tetragonal TaAs (101) grown on α-Ge3N4 (10-10) | r²SCAN+rVV10 (remark: this method failed a lab check: work of separation) | work of separation: 2.16 J/m2
orthorhombic CaTiO3 (100) grown on cubic GaSb (110) | r²SCAN+rVV10 | work of separation: 0.407 J/m2 | shortest distance across the interface: 1.94 Å | interface dipole barrier: -0.863 eV
orthorhombic CaSc2O4 (100) grown on trigonal ZrSe2 (0001), fit 2 | r²SCAN+rVV10 | work of separation: 0.342 J/m2 | shortest distance across the interface: 2.87 Å | interface dipole barrier: -0.607 eV
BiOI monolayer contacted by 1T-TaSe2 | r²SCAN+rVV10 | ideal work of separation (unrelaxed): 0.234 J/m2 | interfacial spacing: 3.56 Å | WF of the contact: 4.84 eV
delafossite PtCoO2 (0001) grown on spinel MgIn2S4 (100) | r²SCAN+rVV10 | shortest distance across the interface: 2.24 Å | interface dipole barrier: -0.651 eV
orthorhombic InGaN2 (100) [wurtzite (11-20)] grown on perovskite CaSnO3 (010) | r²SCAN+rVV10 | work of separation: 3.10 J/m2 | shortest distance across the interface: 2.10 Å | interface dipole barrier: -0.329 eV
Cu2WS4/WSTe heterobilayer | r²SCAN+rVV10 with HSE06 band edges | ΔE_c (Cu2WS4 relative to WSTe): -0.841 eV
cubic AlP (110) grown on trigonal BaMg2As2 (0001) | r²SCAN+rVV10 | work of separation: 0.948 J/m2 | shortest distance across the interface: 2.45 Å | interface dipole barrier: 1.54 eV
IrSi on InP(001) | r²SCAN with HSE06 band edges (remark: this method failed a lab check: a barrier's change between two contacts on one III–V crystal; this method failed a lab check: a barrier's change between two nitrides or other such compounds on Si or Ge) | n-SBH: 0.298 eV | p-SBH: 1.04 eV
cubic Ir (111) grown on β-BaO2H2 (10-1) | r²SCAN+rVV10 | shortest distance across the interface: 2.09 Å | interface dipole barrier: 2.78 eV
PdSe2 monolayer contacted by PtTe2 | r²SCAN+rVV10 with HSE06 band edges (remark: this method failed a lab check: a barrier's change between two contacts, against spectra) | n-SBH: 0.764 eV | p-SBH: 1.48 eV
double perovskite Ca3WO6 (010)/cubic Gd2O3 (110) interface | r²SCAN+rVV10 with HSE06 band edges (remark: 4f levels left out) | ΔE_v (Ca3WO6 relative to Gd2O3): -0.465 eV | ΔE_c (Ca3WO6 relative to Gd2O3): -1.24 eV
Al0.9375Ga0.0625As0.375Sb0.625/In0.5Ga0.5Sb on GaSb(001) | HSE06 + SOC | ΔE_c (In0.5Ga0.5Sb relative to Al0.9375Ga0.0625As0.375Sb0.625): -0.293 eV | ΔE_v (Al0.9375Ga0.0625As0.375Sb0.625 relative to In0.5Ga0.5Sb): -0.684 eV | calculated energy gap of Al0.9375Ga0.0625As0.375Sb0.625: 1.30 eV | calculated energy gap of In0.5Ga0.5Sb: 0.328 eV
Fm-3m Ir(111) on F-43m GaAs(111)B, fit 2 | r²SCAN+rVV10 | shortest distance across the interface: 2.39 Å | interface dipole barrier: 0.494 eV
P-4m2 AlInAs2(100) [zincblende (110)] on Fd-3m ZnGa2O4(110), fit 2 | r²SCAN+rVV10 with HSE06 band edges | ΔE_v (AlInAs2 relative to ZnGa2O4): 3.15 eV | ΔE_c (AlInAs2 relative to ZnGa2O4): 0.130 eV
hexagonal Sr (0001) grown on β-PbF2 (111) | r²SCAN+rVV10 | shortest distance across the interface: 2.33 Å | interface dipole barrier: -0.107 eV